Simulation summary

Crystal, Space group, Case, Theory, Result
Pb2CdSnSe2S2, "Pm, No. 6", +1.6% (100) biaxial strain, HSE06, computed energy gap 0.26 eV
Ti5In intermetallic, "Cmmm, No. 65", -, MS-PBEl, average volume per atom 18.0 Å3/atom